compound  symmetry  theory  remark  calculated VBM–CBM gap [eV]  measured
monoclinic Li2ZnSiS4  Pc, #7  G0W0 with spin-orbit coupling  -  5.52  Li2ZnSiS4 (orthorhombic): band gap = 3.9 eV
TbScBr3  Pbam  DFT-HSE06  4f levels left out  1.13  -
rhombohedral BaPbAl4O2(BO3)4  R-3, #148  DFT-HSE06  -  5.96  -
tetragonal ordered In0.5Al0.5S  I4/mcm, #140  DFT-HSE06  -  0.33  -
hexagonal CuSe (copper selenide)  P63mc, #186  DFT-r2SCAN  -  0.00  -
triclinic ordered Hf0.75Zr0.25O2  P1, #1  DFT-HSE06  -  5.78  -
AsSe2  P21/c  DD-r²SCANH with spin-orbit coupling  -  1.71  -
tetragonal GeO2  I-42d, #122  DFT-HSE06  -  4.79  GeO2 (rutile, P42/mnm): band gap = 4.68 eV
LiCu5Mg3Zn4Al4Se16  P1  DFT-HSE06  -  1.92  -
LiAl4Sb4Br  Pmn21  r²SCAN+rVV10  -  1.46  -
orthorhombic La3NbO7 (lanthanum niobium oxide)  Cmcm, #63  DFT-HSE06  -  4.35  La3NbO7 (phase not stated): band gap = 3.9 eV (powder)
BeSiB2As4  I-4  DFT-HSE06  -  1.44  -